Simulation summary

Task: estimate the DFT-r2SCAN result for H bound to the Al vacancy in RuAl (space group Pm$\bar{3}$m, cubic) (H coordinated by 1 Ru and 1 Al, one Ru displaced from its own site onto the Al sublattice, vacancy formation energy included, H referenced to H$_2$ gas and removed Al to elemental Al) (remark: not checked against measurements).
Answer: energy of solution ΔE$_{sol}$ (ZPE not included) 3.66 eV and zero-point-corrected energy of solution ΔE$_{sol}$ 3.71 eV

Task: estimate the optB86b-vdW on r2SCAN geometries result for Na on Si's site in Ti5Si3 (space group P63/mcm) (remark: not checked against measurements).
Answer: Na impurity formation energy, referenced to bulk Na and bulk Si 5.55 eV

Task: estimate the PBEsol on r2SCAN geometries result for W on Zr's site in ZrN (space group Fm-3m) (rich limits set by the pure elements or spontaneous vacancies, ignoring other compounds) (remark: not checked against measurements).
Answer: E$_{sol}$(W), Zr-rich, μ_W = E$_{bulk}$(W) 3.31 eV and E$_{sol}$(W), N-rich, μ_W = E$_{bulk}$(W) 0.34 eV

Q: What does RPBE on r2SCAN geometries give for an extra Sn atom in amorphous W2N (relaxed from the largest voids, mean over sites) (remark: not checked against measurements; a learned potential made the glass; the glass settled further at some sites)?
A: The heat of solution relative to bulk Sn is 0.99 eV.

Task: estimate the PBE0-D3(BJ) on r2SCAN+rVV10 geometries result for one He atom in porous OSG (SiCOH) with CH3/Si = 2/3 (Si$_{27}$C$_{18}$O$_{45}$H$_{54}$ cell) (min.-energy site, 1 cell, d(center–nearest atom) = 2.74 Å in pristine glass, min. contact d(He···H) = 2.78 Å) (remark: not checked against measurements; the glass is a bond-switching model).
Answer: binding energy of the dissolved species in the host (free gas as zero, negative if bound) -0.04 eV

Task: estimate the DFT-r2SCAN result for an extra Ru atom in hydrogenated amorphous silicon, with 10% H (charge +1, Fermi level at mid-gap, mean over cells' lowest sites) (remark: not checked against measurements; a learned potential made the glass; an electronic state is unsure; charge or spin leaves the guest in some cells; the glass settled further in some cells).
Answer: heat of solution relative to bulk Ru -0.24 eV and solution energy referenced to the isolated Ru atom -6.51 eV

Q: What does r2SCAN+rVV10 on rescaled r2SCAN geometries give for the S interstitial in TiSi$_2$ (space group Fddd, orthorhombic) (minimum-energy configuration, S_Si plus kicked-out Si, S coordination 5 Ti + 4 Si, off-lattice host Si, μ_S from H$_2$S (reactant) and H$_2$ (product)) (remark: not checked against measurements)?
A: The energy of solution ΔE$_{sol}$ (ZPE not included) is 2.30 eV and the heat of solution with the ZPE correction calculated in r2SCAN is 2.20 eV.

Q: What does optB86b-vdW on r2SCAN geometries give for Ti substituting for Si in NiSi (space group Pnma, orthorhombic) (remark: not checked against measurements)?
A: The Ti impurity formation energy, referenced to bulk Ti and bulk Si is 0.55 eV.

Task: estimate the r2SCAN+rVV10 result for one He atom in hydrogenated amorphous SiCN with 21 atomic percent hydrogen (simulated as Si$_{46}$N$_{32}$C$_{26}$H$_{28}$) (min.-energy site, 1 cell, d(center–nearest atom) = 2.59 Å in pristine glass, min. contact d(He···H) = 2.59 Å) (remark: not checked against measurements; the glass is a bond-switching model).
Answer: binding energy of the dissolved species in the host (free gas as zero, negative if bound) -0.05 eV and vibrational zero-point contribution to the solution energy E$_{sol}$ 0.01 eV

Q: What does RPBE on r2SCAN geometries give for an extra Pd atom in amorphous WN (relaxed from the largest voids, mean over sites) (remark: not checked against measurements; a learned potential made the glass; the glass settled further at some sites)?
A: The heat of solution relative to bulk Pd is 1.02 eV.

Task: estimate the PBEsol on r2SCAN geometries result for Si substituting for Ti in Ti$_2$AlN (space group P6$_3$/mmc, hexagonal) (remark: not checked against measurements).
Answer: Si impurity formation energy, referenced to bulk Si and bulk Ti 3.48 eV

Q: What does PBEsol on r2SCAN geometries give for Mo on Ti's site in TiB2 (space group P6/mmm) (remark: not checked against measurements; may not be converged with the cell's size)?
A: The Mo impurity formation energy, referenced to bulk Mo and bulk Ti is 1.81 eV.

Q: What does PBEsol on r2SCAN geometries give for Ge on Sc's site in Al3Sc (space group Pm-3m) (rich limits set by the pure elements or spontaneous vacancies, ignoring other compounds) (remark: not checked against measurements)?
A: The E$_{sol}$(Ge), Al-rich, μ_Ge = E$_{bulk}$(Ge) is 1.19 eV and the E$_{sol}$(Ge), Sc-rich, μ_Ge = E$_{bulk}$(Ge) is 3.09 eV.

Q: What does RPBE give for interstitial N in Co (space group Fm-3m) (ferromagnetic, most stable site, N next to 6 Co, N taken from N2 gas) (remark: this method missed its lab check on heats of solution)?
A: The energy of solution ΔE$_{sol}$ (ZPE not included) is 0.71 eV and the zero-point-corrected energy of solution ΔE$_{sol}$ is 0.74 eV.

Q: What does DFT-r2SCAN give for O bound to the Ti vacancy in TiAlN$_2$ (space group I4$_1$/amd, tetragonal) (O next to 1 N and 1 Al, one Al atom moved from its own site to a site of Ti, host N displaced off the lattice sites, including the vacancy's formation, O taken from H2O with release of H2, removed Ti referred to the pure element) (remark: not checked against measurements; a site further from the vacancy may bind it more)?
A: The energy of solution ΔE$_{sol}$ (ZPE not included) is 5.28 eV and the zero-point-corrected energy of solution ΔE$_{sol}$ is 5.07 eV.

Task: estimate the r2SCAN+rVV10 on rescaled r2SCAN geometries result for the Cl interstitial in RhAl (space group Pm$\bar{3}$m, cubic) (ground-state configuration, Cl adjacent to 2 Al and 4 Rh, for HCl reacting to give dissolved Cl and free H$_2$) (remark: not checked against measurements; the small cell strains the interstitial, raising its energy).
Answer: energy of solution ΔE$_{sol}$ (ZPE not included) 8.12 eV and heat of solution with the ZPE correction calculated in r2SCAN 8.14 eV

Q: What does PBEsol on r2SCAN geometries give for Cu substituting for C in Mo$_2$C (space group Pbcn, orthorhombic) (Δμ$_i$ ≤ 0 and vacancy E$_f$ ≥ 0 as the only bounds on the rich limits, no limits from other compounds) (remark: not checked against measurements)?
A: The E$_{sol}$(Cu), Mo-rich, μ_Cu = E$_{bulk}$(Cu) is 4.10 eV and the E$_{sol}$(Cu), C-rich, μ_Cu = E$_{bulk}$(Cu) is 4.70 eV.

Task: estimate the r2SCAN+rVV10 on rescaled r2SCAN geometries result for F bound to a monovacancy in W (space group Im$\bar{3}$m, cubic) (F adjacent to 5 W, relative to the vacancy-free host and F$_2$ gas) (remark: not checked against measurements).
Answer: energy of solution ΔE$_{sol}$ (ZPE not included) 2.25 eV and heat of solution with the ZPE correction calculated in r2SCAN 2.25 eV

Q: What does r2SCAN+rVV10 on r2SCAN geometries give for interstitial Ge in amorphous Al$_2$O$_3$ (q = +3, midgap Fermi level, mean over the most stable site in each supercell) (remark: not checked against measurements; a learned potential made the glass)?
A: The heat of solution relative to bulk Ge is 3.11 eV and the solution energy referenced to the isolated Ge atom is -0.95 eV.

Q: What does r2SCAN+rVV10 on r2SCAN geometries give for interstitial Mo in a-Si:H with 10 at.% H (q = +2, midgap Fermi level, mean over the most stable site in each supercell) (remark: not checked against measurements; a learned potential made the glass; charge or spin leaves the guest in some cells; the glass settled further in some cells)?
A: The heat of solution relative to bulk Mo is 1.01 eV and the solution energy referenced to the isolated Mo atom is -4.98 eV.

Task: estimate the DFT-r2SCAN result for H trapped at a vacancy of N in Ti2N (space group P42/mnm) (H next to 6 Ti, including the vacancy's formation, H taken from H2 gas, removed N referred to the pure element) (remark: not checked against measurements).
Answer: energy of solution ΔE$_{sol}$ (ZPE not included) 3.66 eV and zero-point-corrected energy of solution ΔE$_{sol}$ 3.69 eV

Task: estimate the optB86b-vdW on r2SCAN geometries result for the Cu interstitial in ZrC (space group Fm$\bar{3}$m, cubic) (remark: not checked against measurements).
Answer: heat of solution of Cu from bulk copper 4.99 eV

Task: estimate the PBE0-D3(BJ) on r2SCAN+rVV10 geometries result for one N2 molecule in a-SiN:H with 20 at.% H (Si$_{44}$N$_{62}$H$_{26}$ model) (min.-energy site, 1 cell, d(center–nearest atom) = 2.13 Å in pristine glass, min. contact d(N···H) = 2.11 Å) (remark: not checked against measurements; the glass is a bond-switching model; for the intact gas, which may also react with the glass).
Answer: binding energy of the dissolved species in the host (free gas as zero, negative if bound) 0.37 eV

Q: What does optB86b-vdW on r2SCAN geometries give for Al substituting for Ti in TiN (space group Fm$\bar{3}$m, cubic) (Δμ$_i$ ≤ 0 and vacancy E$_f$ ≥ 0 as the only bounds on the rich limits, no limits from other compounds) (remark: not checked against measurements)?
A: The E$_{sol}$(Al), Ti-rich, μ_Al = E$_{bulk}$(Al) is 0.70 eV and the E$_{sol}$(Al), N-rich, μ_Al = E$_{bulk}$(Al) is -1.81 eV.